Computed values

chalcopyrite copper indium diselenide(110) surface, 6.1 Å film; LDA; electron affinity: 4.66 eV [observed: CuInSe2 (chalcopyrite, I-42d): electron affinity = 4.58 eV (300 K)]
tetragonal gallium antimonide (GaSb) (I-4m2), Sn_Ga, 25% Sn; PW91; density of states within about 0.4 eV of the Fermi level: 0.448 states/eV per atom
rhombohedral Ti3N2 (R-3c); PBEsol; formation energy: -1.62 eV per atom
GeSc2Te4, two-dimensional (2D) nanosheet; LDA; electron affinity: 4.77 eV
tetragonal MnCoNi6 (P4/mmm); PBE; lattice constant a: 3.544 Å; lattice constant c: 7.111 Å; density: 8.665 g/cm³; mean distance to the nearest neighbour: 2.486 Å; mean distance from Ni to its 12 nearest neighbours: 2.509 Å
orthorhombic Cd3F2Br3Cl (Fmm2); SevenNet-0 (machine-learned potential); volume: 30.6 Å³ per atom
orthorhombic ordered AlP0.25As0.75 (Amm2); PBEsol; density: 3.388 g/cm³; mean distance to the nearest neighbour: 2.417 Å; lattice constant a: 3.982 Å; lattice constant b: 7.960 Å; lattice constant c: 11.25 Å; mean distance from Al to its 4 nearest neighbours: 2.437 Å
HfZr4N5 (R-3m), Sn substituting for Zr (site 1 of 2), 8.33% Sn; PBEsol; density of states within about 0.4 eV of the Fermi level: 0.307 states/eV per atom
niobium (Nb), (001) face, 9.9 Å film; PBE; surface energy: 2.33 J/m² [observed: Nb (Im-3m): mean surface energy = 2.1 J/m² (high temperature, near melting point)]
TiGeSi (C2/c); LDA; volume: 14.3 Å³ per atom
Zn4S2SeTe (Pm), neutral Zn vacancy (site 2 of 4), 32-atom cell; PBE; mean outward shift of the defect site's first shell of neighbours: -0.062 Å; largest shift of a host atom: 0.328 Å
NaCl-type tin telluride(110) surface, 9.1 Å film; LDA (remark: doubtful: it includes the strain energy of another functional's geometry); surface energy: 0.37 J/m²